Calculated properties

Sn3ZnO4, 2D sheet / PBEsol / CBM effective mass: 0.68 mₑ
SnPbBr6 [R3, No. 146] / PBE+D3(BJ) / CBM effective mass: 1.26 mₑ
SnGeN2 [Ima2], -0.5% biaxial strain in the (001) plane / PBE (remark: doubtful: the differences between the cells may be largely numerical noise or rounding) / CBM effective mass: 0.26 mₑ
rhombohedral AlBiO3 / GLLB-SC / CBM effective mass: 0.43 mₑ